DFT results

Within r²SCAN, Pd3Pb2As (Cmc21) (r2SCAN structure, axes c < b < a) is found to have an areal ballistic conductance for transport normal to the (111) plane of 0.319 ×10¹⁵ S/m².
MoAl₅ (P6₃22) (geometry optimized at the r²SCAN level) was studied in LAK, where its areal ballistic conductance for transport normal to the (0001) plane equals 0.280 ×10¹⁵ S/m², its areal ballistic conductance for transport normal to the (10-10) plane equals 0.310 ×10¹⁵ S/m², its areal ballistic conductance for transport normal to the (11-20) plane equals 0.315 ×10¹⁵ S/m² and its areal ballistic conductance for transport normal to the (10-11) plane equals 0.298 ×10¹⁵ S/m².
Within HSE, LuCoC₂ (Amm2) (structure optimized with r2SCAN, axes chosen so that c > b > a) is found to have an areal ballistic conductance for transport normal to the (001) plane of 0.182 ×10¹⁵ S/m², an areal ballistic conductance for transport normal to the (100) plane of 0.301 ×10¹⁵ S/m², an areal ballistic conductance for transport normal to the (010) plane of 0.209 ×10¹⁵ S/m², an areal ballistic conductance for transport normal to the (110) plane of 0.273 ×10¹⁵ S/m², an areal ballistic conductance for transport normal to the (101) plane of 0.284 ×10¹⁵ S/m² and an areal ballistic conductance for transport normal to the (011) plane of 0.212 ×10¹⁵ S/m².
Within r2SCAN with spin–orbit coupling, Pt2Al (Pnma) (r2SCAN structure, axes b < a < c) is found to have an areal ballistic conductance for transport normal to the (111) plane of 0.445 ×10¹⁵ S/m².
SrCu₂Ge₂ (I4/mmm) (geometry optimized at the r²SCAN level) was studied in HSE, where its areal ballistic conductance for transport normal to the (001) plane equals 0.665 ×10¹⁵ S/m², its areal ballistic conductance for transport normal to the (100) plane equals 0.536 ×10¹⁵ S/m², its areal ballistic conductance for transport normal to the (110) plane equals 0.529 ×10¹⁵ S/m², its areal ballistic conductance for transport normal to the (101) plane equals 0.560 ×10¹⁵ S/m² and its areal ballistic conductance for transport normal to the (111) plane equals 0.541 ×10¹⁵ S/m².
Within r²SCAN, K2Cu5Te5 (Cmcm) (r2SCAN structure, axes a < b < c) (remark: without dispersion, so weakly bound layers or chains may lie too far apart) is found to have an areal ballistic conductance for transport normal to the (111) plane of 0.264 ×10¹⁵ S/m².
B19 MoRh (crystal structure from r2SCAN, cell edges b, a, c in order of increasing length) was studied in GGA-PBEsol (remark: the lattice has imaginary phonons at 295 K in one or more functionals), where its areal ballistic conductance for transport normal to the (001) plane equals 0.943 ×10¹⁵ S/m², its areal ballistic conductance for transport normal to the (100) plane equals 1.08 ×10¹⁵ S/m², its areal ballistic conductance for transport normal to the (010) plane equals 1.26 ×10¹⁵ S/m², its areal ballistic conductance for transport normal to the (110) plane equals 1.29 ×10¹⁵ S/m², its areal ballistic conductance for transport normal to the (101) plane equals 1.10 ×10¹⁵ S/m² and its areal ballistic conductance for transport normal to the (011) plane equals 1.22 ×10¹⁵ S/m².
Li₂Tl (Cmcm) (structure optimized with r2SCAN, axes chosen so that b > c > a) was studied in LAK, where its areal ballistic conductance for transport normal to the (001) plane equals 0.609 ×10¹⁵ S/m², its areal ballistic conductance for transport normal to the (100) plane equals 0.495 ×10¹⁵ S/m², its areal ballistic conductance for transport normal to the (010) plane equals 0.412 ×10¹⁵ S/m², its areal ballistic conductance for transport normal to the (110) plane equals 0.498 ×10¹⁵ S/m², its areal ballistic conductance for transport normal to the (101) plane equals 0.555 ×10¹⁵ S/m² and its areal ballistic conductance for transport normal to the (011) plane equals 0.589 ×10¹⁵ S/m².
Within HSE, orthorhombic PtSi (Pnma) (r2SCAN structure, axes b < a < c) (remark: the lattice has imaginary phonons at 295 K in one or more functionals) is found to have an areal ballistic conductance for transport normal to the (001) plane of 0.396 ×10¹⁵ S/m², an areal ballistic conductance for transport normal to the (100) plane of 0.456 ×10¹⁵ S/m², an areal ballistic conductance for transport normal to the (010) plane of 0.437 ×10¹⁵ S/m², an areal ballistic conductance for transport normal to the (110) plane of 0.446 ×10¹⁵ S/m², an areal ballistic conductance for transport normal to the (101) plane of 0.455 ×10¹⁵ S/m² and an areal ballistic conductance for transport normal to the (011) plane of 0.440 ×10¹⁵ S/m².
Within GGA-PBEsol, hexagonal close-packed lead (geometry optimized at the r²SCAN level) is found to have an areal ballistic conductance for transport normal to the (0001) plane of 0.892 ×10¹⁵ S/m², an areal ballistic conductance for transport normal to the (10-10) plane of 0.833 ×10¹⁵ S/m², an areal ballistic conductance for transport normal to the (11-20) plane of 0.806 ×10¹⁵ S/m² and an areal ballistic conductance for transport normal to the (10-11) plane of 0.882 ×10¹⁵ S/m².
YNiSi (Pnma) (crystal structure from r2SCAN, cell edges b, a, c in order of increasing length) was studied in GGA-PBEsol, where its areal ballistic conductance for transport normal to the (111) plane equals 0.549 ×10¹⁵ S/m².
Within HSE, Zr₅Sb₃As (P6₃/mcm) (geometry optimized at the r²SCAN level) is found to have an areal ballistic conductance for transport normal to the (0001) plane of 0.479 ×10¹⁵ S/m², an areal ballistic conductance for transport normal to the (10-10) plane of 0.368 ×10¹⁵ S/m², an areal ballistic conductance for transport normal to the (11-20) plane of 0.373 ×10¹⁵ S/m² and an areal ballistic conductance for transport normal to the (10-11) plane of 0.452 ×10¹⁵ S/m².
Within GGA-PBEsol, Ti3SiC2 (P63/mmc) (remark: not checked against measurements) is found to have an areal ballistic conductance for transport normal to the (0001) plane of 0.454 ×10¹⁵ S/m², an areal ballistic conductance for transport normal to the (10-10) plane of 0.463 ×10¹⁵ S/m², an areal ballistic conductance for transport normal to the (11-20) plane of 0.464 ×10¹⁵ S/m², an areal ballistic conductance for transport normal to the (10-11) plane of 0.473 ×10¹⁵ S/m² and a ballistic conductance per area, mean over all planes of 0.489 ×10¹⁵ S/m².
Within r²SCAN, γ-TiAl (P4/mmm) (remark: not checked against measurements) is found to have an areal ballistic conductance for transport normal to the (001) plane of 0.707 ×10¹⁵ S/m², an areal ballistic conductance for transport normal to the (100) plane of 0.838 ×10¹⁵ S/m², an areal ballistic conductance for transport normal to the (110) plane of 0.852 ×10¹⁵ S/m², an areal ballistic conductance for transport normal to the (101) plane of 0.838 ×10¹⁵ S/m², an areal ballistic conductance for transport normal to the (111) plane of 0.853 ×10¹⁵ S/m² and a ballistic conductance per area, mean over all planes of 0.827 ×10¹⁵ S/m².
NbRh (P4/mmm) (geometry optimized at the r²SCAN level) was studied in LAK (remark: the lattice has imaginary phonons at 295 K in one or more functionals), where its areal ballistic conductance for transport normal to the (001) plane equals 1.16 ×10¹⁵ S/m², its areal ballistic conductance for transport normal to the (100) plane equals 1.18 ×10¹⁵ S/m², its areal ballistic conductance for transport normal to the (110) plane equals 1.27 ×10¹⁵ S/m², its areal ballistic conductance for transport normal to the (101) plane equals 1.31 ×10¹⁵ S/m² and its areal ballistic conductance for transport normal to the (111) plane equals 1.33 ×10¹⁵ S/m².
titanium nitride (TiN) was studied in RPBE (remark: not checked against measurements), where its areal ballistic conductance for transport normal to the (001) plane equals 1.10 ×10¹⁵ S/m², its areal ballistic conductance for transport normal to the (110) plane equals 1.23 ×10¹⁵ S/m², its areal ballistic conductance for transport normal to the (111) plane equals 1.30 ×10¹⁵ S/m² and its ballistic conductance per area, mean over all planes equals 1.22 ×10¹⁵ S/m².